{"formula": "Ge5Si", "sg": "Imm2, No. 44", "case": "+1% biaxial strain in the (001) plane", "xc": "GFN1-xTB (tight binding)", "remark": "doubtful: the gap is so narrow that the bands may be inverted", "electron effective mass [mₑ]": 0.32}
{"formula": "AlPO4 tridymite", "sg": "P63mc, No. 186", "case": "+2.4% biaxial strain in the (0001) plane", "xc": "PBE+D3(BJ)", "electron effective mass [mₑ]": 0.58}